Simulation summary

monoclinic ZrSe2S (space group P21/m)
functional: r²SCAN+rVV10
mean phonon frequency (Zr): 185 cm-1
mean phonon frequency (Se): 152 cm-1
mean phonon frequency (S): 247 cm-1

CsTbS2 (space group R-3m)
functional: r²SCAN+rVV10
mean phonon frequency (Cs): 66 cm-1
mean phonon frequency (Tb): 107 cm-1
mean phonon frequency (S): 218 cm-1

triclinic Na2Mg(SeO4)2·2H2O (space group P-1)
functional: r2SCAN meta-GGA
mean phonon frequency (Na): 156 cm-1
mean phonon frequency (Mg): 312 cm-1
mean phonon frequency (H): 1695 cm-1
mean phonon frequency (Se): 337 cm-1
mean phonon frequency (O): 445 cm-1

orthorhombic Bi2CoRuO8 (space group Cmmm)
functional: r²SCAN+U
mean phonon frequency (Bi): 141 cm-1
mean phonon frequency (Co): 204 cm-1
mean phonon frequency (Ru): 246 cm-1
mean phonon frequency (O): 397 cm-1

Sr3Ca3TiS8 (space group R-3m)
functional: r²SCAN+rVV10
mean phonon frequency (Sr): 127 cm-1
mean phonon frequency (Ca): 184 cm-1
mean phonon frequency (Ti): 185 cm-1
mean phonon frequency (S): 221 cm-1

Cr23C6-type Hf3Ni20B6
functional: r2SCAN meta-GGA
mean phonon frequency (Hf): 128 cm-1
mean phonon frequency (Ni): 215 cm-1
mean phonon frequency (B): 484 cm-1

Ho2CuB4O10 (space group P21/c)
functional: r2SCAN meta-GGA
mean phonon frequency (Ho): 144 cm-1
mean phonon frequency (Cu): 217 cm-1
mean phonon frequency (B): 821 cm-1
mean phonon frequency (O): 554 cm-1

orthorhombic Er3Cu4Si4 (space group Immm)
functional: r2SCAN meta-GGA
mean phonon frequency (Er): 115 cm-1
mean phonon frequency (Cu): 148 cm-1
mean phonon frequency (Si): 293 cm-1

orthorhombic lithium orthothioborate (space group Pnma)
functional: r2SCAN meta-GGA
mean phonon frequency (Li): 300 cm-1
mean phonon frequency (B): 627 cm-1
mean phonon frequency (S): 233 cm-1

orthorhombic PbBiO2Cl (space group Cmcm)
functional: r2SCAN meta-GGA
mean phonon frequency (Pb): 82 cm-1
mean phonon frequency (Bi): 111 cm-1
mean phonon frequency (O): 369 cm-1
mean phonon frequency (Cl): 108 cm-1

orthorhombic Cs3AuGe4 (space group Pmmn)
functional: r2SCAN meta-GGA
mean phonon frequency (Cs): 50 cm-1
mean phonon frequency (Au): 71 cm-1
mean phonon frequency (Ge): 140 cm-1

tetragonal BeCdSi2As4 (space group I-4)
functional: r2SCAN meta-GGA
mean phonon frequency (Be): 422 cm-1
mean phonon frequency (Cd): 115 cm-1
mean phonon frequency (Si): 337 cm-1
mean phonon frequency (As): 180 cm-1

tetragonal BaRh2B2 (space group I4/mmm)
functional: r2SCAN meta-GGA
mean phonon frequency (Ba): 85 cm-1
mean phonon frequency (Rh): 190 cm-1
mean phonon frequency (B): 484 cm-1

Ag5BS4 (space group Pmmn)
functional: r2SCAN meta-GGA
mean phonon frequency: 200 cm-1
Debye temperature of the mean phonon frequency: 383 K
widest phonon gap: 190 cm-1
zero point energy: 37.1 meV/atom
isochoric specific heat at 298 K: 0.329 J/(g K)

tetragonal SrIr2Ge2 (space group I4/mmm)
functional: r2SCAN meta-GGA
mean phonon frequency (Sr): 124 cm-1
mean phonon frequency (Ir): 126 cm-1
mean phonon frequency (Ge): 203 cm-1

trigonal CsW3Br3Cl4 (space group P-31c)
functional: r²SCAN+U+rVV10
mean phonon frequency (Cs): 45 cm-1
mean phonon frequency (W): 183 cm-1
mean phonon frequency (Br): 103 cm-1
mean phonon frequency (Cl): 213 cm-1

rhombohedral Sr2FeRhO6 (space group R-3)
functional: r²SCAN+U
mean phonon frequency: 301 cm-1
Debye temperature of the mean phonon frequency: 578 K
widest phonon gap: 81 cm-1
zero point energy: 56.1 meV/atom
isochoric specific heat at 298 K: 0.475 J/(g K)

monoclinic boron trisulfide (space group P21/c)
functional: r²SCAN+rVV10
mean phonon frequency (B): 647 cm-1
mean phonon frequency (S): 280 cm-1

thortveitite-type indium pyrosilicate
functional: r2SCAN meta-GGA
mean phonon frequency (In): 172 cm-1
mean phonon frequency (Si): 591 cm-1
mean phonon frequency (O): 501 cm-1

monoclinic strontium molybdate(VI) (space group P21/c)
functional: r2SCAN meta-GGA
mean phonon frequency (Sr): 120 cm-1
mean phonon frequency (Mo): 293 cm-1
mean phonon frequency (O): 423 cm-1

L12 Cu3Ag
functional: r2SCAN meta-GGA
mean phonon frequency (Cu): 149 cm-1
mean phonon frequency (Ag): 140 cm-1

rhombohedral Ca3Bi2Te6 (space group R-3m)
functional: r²SCAN+rVV10
mean phonon frequency (Ca): 162 cm-1
mean phonon frequency (Bi): 70 cm-1
mean phonon frequency (Te): 92 cm-1

cubic Mg3CdS4 (space group P-43m)
functional: r2SCAN meta-GGA
mean phonon frequency (Mg): 259 cm-1
mean phonon frequency (Cd): 100 cm-1
mean phonon frequency (S): 241 cm-1

SbBO3 (space group P21/c)
functional: r²SCAN+rVV10
mean phonon frequency (Sb): 160 cm-1
mean phonon frequency (B): 886 cm-1
mean phonon frequency (O): 478 cm-1

rhombohedral Sr3AgBiO6 (space group R-3c)
functional: r2SCAN meta-GGA
mean phonon frequency (Ag): 82 cm-1
mean phonon frequency (Sr): 134 cm-1
mean phonon frequency (Bi): 159 cm-1
mean phonon frequency (O): 342 cm-1

Ba2Nb2O7 (space group C2/m)
functional: r2SCAN meta-GGA
mean phonon frequency (Ba): 99 cm-1
mean phonon frequency (Nb): 271 cm-1
mean phonon frequency (O): 390 cm-1

monoclinic phthalimide potassium salt (space group P21/c)
functional: r²SCAN+rVV10
mean phonon frequency (K): 126 cm-1
mean phonon frequency (C): 881 cm-1
mean phonon frequency (O): 487 cm-1
mean phonon frequency (N): 673 cm-1
mean phonon frequency (H): 1650 cm-1

Al2TiCl8 (space group C2/c)
functional: r²SCAN+U+rVV10
mean phonon frequency (Al): 360 cm-1
mean phonon frequency (Ti): 188 cm-1
mean phonon frequency (Cl): 179 cm-1

tetragonal Sr2Mn3Sb2O2 (space group I4/mmm)
functional: r2SCAN meta-GGA
mean phonon frequency (Sr): 120 cm-1
mean phonon frequency (Mn): 170 cm-1
mean phonon frequency (Sb): 119 cm-1
mean phonon frequency (O): 293 cm-1

trigonal MgAl2Si2 (space group P-3m1)
functional: r2SCAN meta-GGA
mean phonon frequency (Mg): 158 cm-1
mean phonon frequency (Al): 260 cm-1
mean phonon frequency (Si): 272 cm-1

oldhamite (calcium monosulfide)
functional: r2SCAN meta-GGA
mean phonon frequency (Ca): 187 cm-1
mean phonon frequency (S): 216 cm-1

SnBr2 (space group P63/m)
functional: r²SCAN+rVV10
mean phonon frequency (Sn): 76 cm-1
mean phonon frequency (Br): 94 cm-1